Relaxed structures from a DFT study of these cases:
- an O vacancy with added F near the interface of Al2O3 on Ge(001)
- an O vacancy near the interface of Al2O3 on Ge(001)

They can include metastable forms and reference structures, such as a clean host or a free molecule. Learned potentials proposed many of the starting structures, and made any amorphous part.

A periodic cell (Al52FGe96H4O89, charge -1), relaxed in r2SCAN:
242
Lattice="11.3521 0 0 0 11.3521 0 0.9681 0.4424 29.8057" pbc="T T T"
O 8.528 8.739 0.071
Ge 5.01 10.579 0.411
Ge 2.055 1.96 0.519
Ge 4.395 4.233 0.484
Ge 7.476 1.423 0.676
Ge 10.579 4.878 0.723
Ge 1.065 6.537 0.805
Ge 7.455 7.445 0.826
Ge 9.88 9.706 0.869
Ge 3.342 0.318 1.891
Ge 5.967 2.928 1.909
Ge 0.279 3.031 1.91
Ge 3.061 5.734 1.954
Ge 5.813 8.797 1.964
Ge 8.832 5.849 2.098
Ge 0.227 8.462 2.072
Ge 8.758 0.057 2.179
Ge 1.731 10.115 3.216
Ge 4.443 7.254 3.326
Ge 10.259 1.548 3.382
Ge 7.316 4.404 3.366
Ge 4.621 1.597 3.498
Ge 1.738 4.303 3.462
Ge 7.312 9.999 3.533
Ge 10.168 7.226 3.62
Ge 0.325 0.118 4.772
Ge 8.769 2.963 4.78
Ge 5.896 5.84 4.772
Ge 3.052 8.674 4.761
Ge 5.953 0.122 4.909
Ge 3.138 2.941 4.903
Ge 0.286 5.737 4.873
Ge 8.741 8.638 4.967
Ge 1.663 7.235 6.245
Ge 4.48 10.044 6.239
Ge 1.701 1.503 6.26
Ge 7.38 1.556 6.28
Ge 10.182 4.345 6.25
Ge 4.525 4.423 6.272
Ge 7.305 7.184 6.282
Ge 10.208 10.093 6.266
Ge 11.599 2.919 7.646
Ge 8.783 0.139 7.709
Ge 5.936 2.973 7.686
Ge 3.082 5.824 7.684
Ge 8.749 5.761 7.658
Ge 5.893 8.628 7.657
Ge 11.583 8.627 7.682
Ge 3.087 11.444 7.681
Ge 4.492 1.527 9.098
Ge 10.206 1.549 9.114
Ge 1.649 4.347 9.074
Ge 7.368 4.367 9.111
Ge 4.495 7.246 9.099
Ge 10.137 7.184 9.096
Ge 7.303 10.042 9.091
Ge 1.65 10.056 9.086
Ge 3.037 2.911 10.524
Ge 8.785 2.944 10.528
Ge 11.549 5.725 10.5
Ge 5.922 5.805 10.465
Ge 8.714 8.616 10.512
Ge 3.061 8.662 10.493
Ge 5.886 11.456 10.54
Ge 11.612 11.48 10.515
Ge 4.511 4.367 11.831
Ge 1.63 7.202 11.818
Ge 7.374 1.506 11.909
Ge 10.164 10.066 11.872
Ge 1.62 1.502 12.041
Ge 10.201 4.287 12.026
Ge 7.282 7.196 11.952
Ge 4.381 10.09 11.991
Ge 5.934 2.959 13.23
Ge 3.037 5.771 13.174
Ge 11.593 8.64 13.22
Ge 8.739 5.751 13.333
Ge 5.795 8.638 13.325
Ge 8.8 11.453 13.351
Ge 11.535 2.799 13.577
Ge 2.973 11.464 13.567
Ge 10.149 7.287 14.613
Ge 7.224 10.099 14.636
Ge 1.785 4.337 14.708
Ge 7.343 4.331 14.748
Ge 4.336 7.193 14.68
Ge 4.543 1.636 14.765
Ge 1.325 9.999 14.948
Ge 9.91 1.478 15.142
Ge 11.699 5.904 15.84
Ge 5.527 5.467 15.87
Ge 8.504 8.534 15.946
Ge 6.326 0.555 15.981
Ge 3.782 3.628 15.986
Ge 2.72 8.371 16.135
Ge 7.874 2.506 16.394
Ge 10.802 10.846 16.601
O 7.607 7.236 16.676
O 1.419 7.091 16.844
H 10.968 5.22 17.007
F 1.617 2.259 17.169
O 9.294 9.662 17.215
O 3.664 9.068 17.406
H 5.806 11.517 17.353
O 6.417 3.16 17.452
O 5.748 5.819 17.661
O 3.689 3.571 17.781
O 8.739 2.331 18.067
O 6.607 9.21 18.12
O 11.63 10.851 18.112
Al 6.739 7.32 18.293
Al 1.899 3.234 18.545
Al 5.292 4.262 18.513
Al 1.021 6.757 18.606
Al 4.892 9.174 18.612
O 1.772 5.141 18.811
Al 8.393 9.395 18.948
Al 7.096 2.428 19.017
O 11.445 3.131 19.074
O 5.818 1.31 19.278
O 8.203 7.602 19.314
O 1.337 8.291 19.281
O 10.781 6.21 19.35
O 5.188 7.687 19.499
Al 11.747 9.727 19.466
Al 9.917 2.268 19.55
O 6.662 3.971 19.796
O 10.081 9.156 19.809
O 4.424 4.826 19.938
O 4.525 10.377 19.877
O 7.771 10.675 20.027
Al 11.21 4.603 20.102
O 2.532 3.066 20.241
Al 6.075 11.289 20.213
Al 9.784 7.431 20.302
O 8.163 1.901 20.366
Al 2.743 4.962 20.353
O 10.311 0.721 20.571
O 9.774 3.783 20.747
O 1.41 10.705 20.702
Al 3.167 10.487 21.049
O 2.995 6.627 21.076
Al 5.677 4.448 21.206
Al 4.589 7.504 21.172
Al 8.6 0.33 21.349
O 1.097 5.025 21.309
Al 8.418 3.132 21.632
Al 11.673 0.462 21.653
O 5.682 6.158 21.743
O 11.186 7.428 21.718
O 8.797 6.973 21.801
Al 2.783 2.415 21.864
Al 1.433 6.689 21.911
O 3.503 0.665 21.99
O 3.582 9.013 21.976
O 6.313 11.519 21.993
O 4.636 3.273 22.1
O 6.31 8.55 22.102
O 1.02 1.908 22.333
Al 7.104 7.01 22.294
O 7.281 4.224 22.379
O 8.831 1.68 22.595
O 8.552 10.353 22.677
Al 10.059 7.117 23.044
Al 4.95 0.62 23.053
Al 6.806 9.898 23.108
O 11.31 10.902 23.155
O 2.619 3.268 23.504
O 1.734 6.76 23.585
Al 3.9 9.079 23.735
Al 4.337 3.458 23.838
O 5.149 10.397 23.871
O 7.436 6.456 23.962
Al 9.798 10.261 23.977
Al 0.943 2.701 24.05
Al 7.142 4.604 24.127
O 10.408 5.793 24.221
O 10.021 8.462 24.182
O 4.857 1.822 24.335
Al 8.892 1.841 24.303
O 10.324 2.899 24.445
O 4.469 7.627 24.413
O 5.335 4.783 24.548
O 7.4 2.769 24.598
O 2.623 10.021 24.63
Al 1.085 10.919 24.557
Al 0.806 5.938 24.705
O 7.172 9.133 24.843
O 9.053 11.572 25.011
O 1.352 1.24 25.062
O 0.905 4.254 25.179
Al 9.964 4.412 25.394
Al 4.925 6.356 25.445
Al 7.672 7.482 25.38
O 11.246 10.072 25.581
O 8.185 4.722 25.695
Al 10.743 8.258 25.938
Al 5.199 1.467 26.073
O 12.04 6.978 26.139
O 6.604 11.732 26.201
Al 7.328 3.246 26.349
Al 6.444 9.974 26.278
O 9.075 7.635 26.419
Al 3.274 10.138 26.357
O 3.748 0.573 26.474
O 6.367 6.891 26.476
O 2.788 3.095 26.66
O 3.792 5.883 26.724
Al 8.416 11.676 26.749
Al 2.15 1.438 26.774
O 5.678 2.98 26.837
O 8.53 2.147 26.939
Al 0.936 3.841 26.954
O 2.776 8.507 26.967
O 4.903 9.595 26.966
O 10.477 4.059 27.052
O 1.714 10.965 27.23
Al 2.16 6.833 27.268
O 7.939 9.956 27.336
Al 11.287 10.572 27.435
O 11.959 2.17 27.496
Al 3.486 4.35 27.615
O 10.008 11.743 27.59
O 10.738 8.907 27.657
Al 10.163 2.278 27.776
O 1.796 5.087 27.868
Al 9.007 8.659 27.955
Al 6.406 6.821 28.28
Al 3.895 8.611 28.44
O 6.239 5.185 28.876
O 8.013 7.447 28.896
H 5.543 10.546 28.857
O 2.627 1.353 28.981
O 2.552 7.327 28.973
Al 2.151 11.03 28.999
O 5.26 7.785 29.077
H 10.97 5.054 29.152
O 11.786 10.79 29.311
O 9.625 2.598 29.443
O 3.959 3.768 29.366
O 3.313 9.913 29.467
O 7.317 0.749 29.652

A periodic cell (Al52FGe96H4O89, charge -1), relaxed in r2SCAN:
242
Lattice="11.3521 0 0 0 11.3521 0 0.9681 0.4424 29.8057" pbc="T T T"
O 8.502 8.732 0.07
Ge 4.997 10.574 0.405
Ge 2.034 1.945 0.514
Ge 4.377 4.221 0.484
Ge 7.453 1.416 0.677
Ge 10.564 4.877 0.721
Ge 1.049 6.532 0.809
Ge 7.437 7.436 0.837
Ge 9.857 9.695 0.876
Ge 3.331 0.314 1.883
Ge 5.953 2.928 1.909
Ge 0.263 3.027 1.901
Ge 3.051 5.733 1.95
Ge 5.8 8.8 1.963
Ge 8.824 5.848 2.101
Ge 0.214 8.46 2.07
Ge 8.744 0.057 2.174
Ge 1.723 10.118 3.206
Ge 4.434 7.257 3.321
Ge 10.246 1.552 3.373
Ge 7.307 4.407 3.36
Ge 4.606 1.598 3.491
Ge 1.727 4.3 3.451
Ge 7.301 10.002 3.529
Ge 10.16 7.228 3.62
Ge 0.325 0.131 4.753
Ge 8.764 2.974 4.771
Ge 5.9 5.855 4.764
Ge 3.048 8.684 4.751
Ge 5.949 0.133 4.899
Ge 3.129 2.947 4.894
Ge 0.285 5.743 4.863
Ge 8.738 8.651 4.96
Ge 4.524 4.435 6.245
Ge 10.178 4.359 6.239
Ge 1.664 7.246 6.231
Ge 4.478 10.059 6.227
Ge 10.216 10.111 6.241
Ge 1.69 1.514 6.254
Ge 7.377 1.57 6.266
Ge 7.307 7.205 6.282
Ge 0.248 2.945 7.637
Ge 8.766 5.79 7.65
Ge 8.801 0.163 7.68
Ge 5.934 2.997 7.663
Ge 3.096 5.839 7.659
Ge 11.588 8.647 7.661
Ge 5.899 8.661 7.651
Ge 3.092 11.463 7.667
Ge 4.495 1.555 9.078
Ge 10.205 1.576 9.102
Ge 1.666 4.375 9.052
Ge 7.368 4.395 9.079
Ge 10.164 7.214 9.092
Ge 4.503 7.26 9.077
Ge 1.662 10.067 9.065
Ge 7.336 10.079 9.065
Ge 5.945 5.84 10.447
Ge 5.942 0.17 10.499
Ge 3.043 2.942 10.508
Ge 8.775 2.99 10.501
Ge 11.612 5.779 10.492
Ge 3.072 8.667 10.473
Ge 8.735 8.651 10.495
Ge 11.63 11.503 10.481
Ge 4.517 4.413 11.806
Ge 10.172 10.118 11.844
Ge 7.368 1.592 11.925
Ge 1.667 7.248 11.88
Ge 7.305 7.229 11.939
Ge 4.461 10.106 11.881
Ge 1.629 1.531 12.011
Ge 10.219 4.346 11.953
Ge 3.134 5.817 13.227
Ge 11.615 8.732 13.232
Ge 8.857 0.209 13.309
Ge 5.945 3.089 13.269
Ge 8.786 5.797 13.307
Ge 5.812 8.666 13.305
Ge 3.067 11.44 13.413
Ge 11.448 2.809 13.498
Ge 7.287 10.163 14.531
Ge 1.688 4.377 14.578
Ge 10.154 7.372 14.617
Ge 4.622 1.56 14.672
Ge 7.492 4.309 14.797
Ge 4.456 7.187 14.795
Ge 1.498 10.108 14.849
Ge 10.139 1.334 15.164
Ge 11.691 5.956 15.816
Ge 6.406 0.553 15.941
Ge 3.449 3.311 15.902
Ge 8.574 8.729 15.948
Ge 6.335 6.109 16
Ge 2.719 8.383 16.116
Ge 8.085 2.374 16.359
O 7.483 7.417 16.569
Ge 0.762 0.334 16.674
O 4.275 4.407 16.922
O 1.403 7.107 16.861
H 10.982 5.227 16.976
H 5.822 11.466 17.268
O 6.573 3.128 17.404
O 9.1 9.589 17.354
F 2.454 2.515 17.494
O 3.494 9.119 17.477
O 6.121 5.941 17.801
O 11.774 10.641 18.044
O 8.784 2.196 18.117
O 6.443 9.248 18.211
Al 5.497 4.349 18.3
Al 6.663 7.48 18.543
Al 1.006 6.691 18.601
Al 4.737 9.187 18.655
Al 1.658 3.277 18.794
O 1.818 5.078 18.766
Al 7.097 2.364 18.977
Al 8.469 9.426 18.983
O 11.316 3.115 19.089
O 5.81 1.246 19.22
O 10.732 6.167 19.344
O 8.19 7.655 19.389
O 1.351 8.14 19.438
Al 11.802 9.639 19.451
Al 9.821 2.176 19.615
O 5.069 7.704 19.562
O 4.435 4.675 19.71
O 6.725 3.927 19.768
O 10.13 9.144 19.859
O 4.443 10.391 19.924
O 7.757 10.629 20.074
Al 11.057 4.611 20.192
Al 6.052 11.233 20.177
O 2.497 3.041 20.295
Al 2.817 4.937 20.326
Al 9.793 7.437 20.338
O 8.093 1.835 20.401
O 10.268 0.684 20.613
O 1.382 10.663 20.734
O 9.707 3.71 20.819
Al 5.643 4.387 21.093
O 3.063 6.513 21.148
Al 3.122 10.467 21.107
O 1.073 5.015 21.234
Al 4.594 7.505 21.262
Al 8.535 11.629 21.399
O 5.693 6.09 21.637
Al 11.632 0.404 21.68
Al 8.319 3.066 21.66
O 11.159 7.37 21.73
O 8.783 6.928 21.815
Al 2.739 2.379 21.917
Al 1.434 6.664 21.875
O 3.463 0.646 22.037
O 3.524 8.973 22.014
O 6.268 11.458 21.982
O 4.545 3.321 22.059
O 6.239 8.459 22.127
O 0.977 1.87 22.346
Al 7.086 6.922 22.284
O 7.209 4.173 22.395
O 8.761 1.626 22.631
O 8.501 10.29 22.709
Al 4.929 0.567 23.064
Al 10.041 7.077 23.063
Al 6.759 9.825 23.121
O 11.268 10.862 23.182
O 2.584 3.224 23.538
O 1.693 6.716 23.561
Al 4.31 3.449 23.818
Al 3.845 9.04 23.77
O 5.113 10.347 23.881
O 7.397 6.41 23.963
Al 9.758 10.218 24.005
Al 0.899 2.664 24.077
Al 7.103 4.56 24.141
O 10.38 5.753 24.229
O 9.998 8.421 24.195
O 4.855 1.811 24.305
Al 8.859 1.805 24.336
O 4.431 7.573 24.397
O 10.293 2.862 24.456
O 7.373 2.743 24.622
O 5.3 4.756 24.553
O 2.583 9.994 24.647
Al 1.043 10.889 24.584
Al 12.135 5.905 24.703
O 7.136 9.083 24.85
O 9.025 11.533 25.032
O 1.313 1.207 25.08
O 0.872 4.223 25.187
Al 9.936 4.381 25.404
Al 7.648 7.435 25.387
Al 4.896 6.324 25.455
O 11.21 10.037 25.601
O 8.156 4.7 25.707
Al 10.719 8.223 25.955
Al 5.18 1.447 26.057
O 12.02 6.95 26.133
O 6.578 11.701 26.197
Al 6.421 9.943 26.284
Al 7.304 3.225 26.373
O 9.048 7.605 26.428
Al 3.244 10.123 26.371
O 3.724 0.557 26.454
O 6.338 6.858 26.478
O 2.757 3.076 26.67
O 3.76 5.859 26.728
Al 2.128 1.417 26.793
O 5.652 2.952 26.84
Al 8.389 11.645 26.769
O 8.51 2.118 26.94
Al 0.908 3.817 26.966
O 2.752 8.483 26.962
O 4.875 9.571 26.96
O 10.449 4.033 27.059
O 1.694 10.941 27.235
Al 2.135 6.81 27.273
O 7.913 9.925 27.341
O 11.933 2.146 27.506
Al 11.263 10.541 27.455
Al 3.455 4.33 27.625
O 9.982 11.713 27.605
O 10.718 8.87 27.671
Al 10.14 2.252 27.787
O 1.766 5.068 27.874
Al 8.984 8.633 27.969
Al 6.39 6.796 28.285
Al 3.873 8.584 28.438
O 6.219 5.157 28.866
O 7.993 7.423 28.906
H 5.524 10.537 28.855
O 2.612 1.333 28.971
O 2.535 7.307 28.972
Al 2.132 11.011 29.007
O 5.242 7.764 29.071
H 10.947 5.061 29.152
O 11.768 10.769 29.313
O 9.601 2.592 29.443
O 3.938 3.754 29.364
O 3.298 9.893 29.458
O 7.302 0.743 29.637

A periodic cell (Al52FGe96H4O89, charge +1), relaxed in r2SCAN:
242
Lattice="11.3521 0 0 0 11.3521 0 0.9681 0.4424 29.8057" pbc="T T T"
O 8.519 8.726 0.078
Ge 5 10.569 0.403
Ge 2.045 1.949 0.514
Ge 4.386 4.223 0.487
Ge 7.459 1.415 0.673
Ge 10.57 4.87 0.719
Ge 1.056 6.527 0.809
Ge 7.446 7.432 0.832
Ge 9.871 9.695 0.874
Ge 3.334 0.308 1.884
Ge 5.956 2.919 1.913
Ge 0.269 3.022 1.904
Ge 3.055 5.727 1.954
Ge 5.804 8.79 1.958
Ge 8.827 5.838 2.099
Ge 0.22 8.453 2.074
Ge 8.749 0.052 2.172
Ge 1.726 10.107 3.211
Ge 4.44 7.247 3.323
Ge 10.251 1.542 3.376
Ge 7.312 4.396 3.364
Ge 4.609 1.586 3.493
Ge 1.73 4.293 3.454
Ge 7.303 9.993 3.523
Ge 10.161 7.216 3.618
Ge 0.321 0.113 4.764
Ge 8.765 2.957 4.775
Ge 5.899 5.839 4.77
Ge 3.049 8.668 4.754
Ge 5.947 0.115 4.899
Ge 3.127 2.931 4.894
Ge 0.282 5.728 4.863
Ge 8.735 8.635 4.955
Ge 10.18 4.341 6.243
Ge 1.661 7.225 6.231
Ge 4.479 10.039 6.231
Ge 1.694 1.496 6.259
Ge 7.374 1.549 6.268
Ge 4.521 4.414 6.25
Ge 7.31 7.188 6.283
Ge 10.204 10.087 6.251
Ge 11.592 2.916 7.641
Ge 8.78 0.133 7.691
Ge 5.929 2.97 7.665
Ge 3.087 5.814 7.662
Ge 8.761 5.764 7.653
Ge 5.895 8.633 7.655
Ge 11.582 8.621 7.661
Ge 3.09 11.438 7.674
Ge 4.497 1.523 9.089
Ge 10.193 1.542 9.101
Ge 1.66 4.342 9.056
Ge 7.361 4.368 9.079
Ge 4.499 7.233 9.076
Ge 10.16 7.183 9.097
Ge 1.651 10.04 9.064
Ge 7.307 10.052 9.09
Ge 5.93 5.803 10.446
Ge 3.039 2.905 10.511
Ge 8.758 2.946 10.497
Ge 11.598 5.73 10.497
Ge 3.064 8.642 10.464
Ge 8.721 8.617 10.497
Ge 5.899 11.479 10.547
Ge 11.614 11.47 10.482
Ge 4.516 4.366 11.811
Ge 10.168 10.075 11.846
Ge 7.355 1.56 11.94
Ge 1.685 7.194 11.851
Ge 7.287 7.196 11.93
Ge 4.384 10.072 11.943
Ge 1.617 1.485 12.01
Ge 10.196 4.287 11.955
Ge 3.136 5.772 13.226
Ge 11.605 8.641 13.186
Ge 5.903 3.027 13.291
Ge 8.753 5.733 13.284
Ge 5.787 8.629 13.298
Ge 8.818 11.488 13.318
Ge 11.485 2.779 13.496
Ge 2.962 11.412 13.511
Ge 1.696 4.348 14.595
Ge 10.177 7.268 14.562
Ge 7.223 10.136 14.558
Ge 4.575 1.511 14.726
Ge 7.445 4.292 14.783
Ge 4.452 7.161 14.782
Ge 1.37 9.934 14.923
Ge 9.952 1.445 15.137
Ge 11.699 5.908 15.843
Ge 8.589 8.641 15.825
Ge 6.371 0.526 15.998
Ge 3.379 3.235 15.967
Ge 6.34 6.111 15.989
Ge 2.757 8.33 16.157
Ge 7.953 2.439 16.424
O 7.577 7.352 16.567
Ge 10.896 10.821 16.568
O 1.421 7.07 16.857
H 10.966 5.208 17.002
O 4.124 4.271 17.094
O 9.319 9.653 17.192
H 5.806 11.475 17.345
F 2.108 2.403 17.361
O 6.534 3.169 17.426
O 3.621 9.102 17.441
O 6.069 5.958 17.77
O 8.756 2.227 18.122
O 6.59 9.233 18.149
O 11.695 10.851 18.098
Al 5.45 4.376 18.353
Al 1.023 6.715 18.616
Al 6.71 7.449 18.555
Al 4.856 9.229 18.632
Al 1.642 3.275 18.774
O 1.809 5.086 18.765
Al 8.467 9.456 18.946
Al 7.093 2.429 19.03
O 11.3 3.15 19.099
O 5.806 1.31 19.231
O 8.269 7.669 19.315
O 1.344 8.246 19.301
O 10.766 6.197 19.36
Al 11.805 9.723 19.464
Al 9.82 2.218 19.645
O 5.165 7.756 19.557
O 6.709 4.001 19.753
O 4.437 4.746 19.763
O 10.131 9.192 19.804
O 4.508 10.417 19.897
O 7.774 10.685 20.028
Al 11.078 4.634 20.213
Al 6.074 11.314 20.208
O 2.52 3.046 20.253
Al 2.806 4.96 20.327
Al 9.831 7.476 20.335
O 8.098 1.895 20.433
O 10.272 0.71 20.614
O 1.411 10.713 20.709
O 9.724 3.748 20.852
Al 5.662 4.431 21.13
O 3.045 6.587 21.087
Al 3.163 10.505 21.084
O 1.103 5.027 21.251
Al 4.611 7.546 21.253
Al 8.536 11.654 21.422
Al 11.647 0.445 21.683
Al 8.367 3.088 21.731
O 5.702 6.139 21.653
O 11.194 7.409 21.718
O 8.803 6.979 21.792
Al 2.765 2.409 21.903
Al 1.458 6.675 21.905
O 3.51 0.677 22.008
O 3.558 9.014 21.992
O 6.326 11.526 21.984
O 4.561 3.344 22.062
O 6.275 8.504 22.113
O 1.003 1.904 22.331
Al 7.107 6.965 22.294
O 7.219 4.207 22.387
O 8.802 1.634 22.658
O 8.527 10.301 22.701
Al 4.964 0.608 23.064
Al 10.059 7.104 23.057
Al 6.792 9.839 23.148
O 11.298 10.882 23.171
O 2.6 3.252 23.527
O 1.738 6.723 23.576
Al 4.321 3.473 23.829
Al 3.873 9.074 23.761
O 5.144 10.379 23.856
O 7.434 6.437 23.957
Al 9.79 10.238 24.006
Al 0.92 2.69 24.079
Al 7.117 4.592 24.144
O 10.407 5.772 24.21
O 10.023 8.442 24.189
O 4.869 1.837 24.312
Al 8.882 1.823 24.372
O 4.461 7.603 24.378
O 10.313 2.888 24.453
O 5.315 4.787 24.548
O 7.389 2.774 24.604
O 2.61 10.015 24.642
Al 1.069 10.909 24.584
Al 0.804 5.923 24.711
O 7.151 9.099 24.858
O 9.041 11.537 25.032
O 1.335 1.229 25.073
O 0.891 4.243 25.191
Al 9.957 4.406 25.405
Al 7.665 7.449 25.395
Al 4.901 6.354 25.453
O 11.227 10.058 25.594
O 8.175 4.726 25.703
Al 10.737 8.243 25.955
Al 5.197 1.463 26.066
O 12.034 6.969 26.135
O 6.595 11.714 26.199
Al 6.437 9.956 26.299
Al 7.324 3.247 26.364
O 9.069 7.62 26.426
Al 3.259 10.137 26.375
O 3.74 0.571 26.457
O 6.348 6.875 26.478
O 2.776 3.094 26.671
O 3.768 5.88 26.725
Al 2.146 1.434 26.793
O 5.678 2.968 26.84
Al 8.406 11.651 26.768
O 8.545 2.131 26.887
Al 0.924 3.834 26.971
O 2.764 8.499 26.97
O 4.889 9.584 26.965
O 10.465 4.053 27.061
O 1.706 10.957 27.235
Al 2.146 6.827 27.278
O 7.929 9.936 27.349
O 11.947 2.161 27.503
Al 11.276 10.56 27.455
Al 3.468 4.35 27.627
O 9.993 11.728 27.612
O 10.732 8.891 27.669
Al 10.155 2.267 27.779
O 1.78 5.084 27.882
Al 9.001 8.641 27.97
Al 6.396 6.807 28.288
Al 3.883 8.598 28.448
O 6.223 5.169 28.872
O 8.005 7.428 28.904
H 5.532 10.534 28.851
O 2.623 1.344 28.971
O 2.543 7.321 28.98
Al 2.143 11.021 29.007
O 5.253 7.776 29.081
H 10.951 5.047 29.152
O 11.78 10.78 29.319
O 9.586 2.605 29.428
O 3.947 3.76 29.373
O 3.308 9.907 29.472
O 7.304 0.742 29.643
